First-principles data

Crystal, Space group, Theory, Bulk modulus [GPa], experiment
Zr2Nb2CN, P3m1, PBEsol, 186, -
RuCu2, Immm, PBEsol, 214, -
InAlB2Sb4, Pmm2, PBEsol, 67, -
Tl2MnCl5Br, I4mm, PBEsol, 20, -
YZr2B6, P6/mmm, MACE-MPA-0 (machine-learned potential), 231, -
Li2InAlTe4, I-4, HSE12, 29, -
Zn2HgSeTe2, Cm, MACE-MPA-0 (machine-learned potential), 43, -
CaTiIr, P4/nmm, PBEsol, 73, -
Mn3Si4, I4/mmm, PET-OMat-S (machine-learned potential), 222, -
TiW5Sb2, P-4m2, PBEsol, 242, -
Ba2MnZn2P2O2, I4/mmm, PET-OMat-S (machine-learned potential), 59, -
WRuPtPd, Pmmm, PET-MAD-S 1.6 (machine-learned potential), 261, -
Hf2WPd, P4/mmm, BEEF-vdW, 158, -
BaCu2Al3, P6/mmm, PBEsol, 76, -
Pb3MgS2Se2, R-3m, PBEsol, 60, -
BaMgO2, Pnma, rigid-ion Morse (force field), 80, -
Al4P3As, P3m1, SevenNet-l3i5+D3(BJ) (machine-learned potential), 89, -
Mg2GeO4, Fddd, PBEsol, 118, "Mg2GeO4 (olivine, Pnma): bulk modulus = 120 GPa (single crystal, 298 K, adiabatic)"
Fr2ZnF4, I4/mmm, PET-MAD-S 1.6 (machine-learned potential), 33, -
Ta2Cr, P4/nmm, PBEsol, 218, -
Ga5N2As2Sb, R3m, PET-OMAD-S (machine-learned potential), 78, -
ZnSc2Zr, P4/mmm, PET-MAD-S 1.6 (machine-learned potential), 65, -
Al2TeS4, C2/m, PET-MAD-S 1.6+D3(BJ) (machine-learned potential), 23, -
CsNa2ScCl6, R3, HISS, 15, -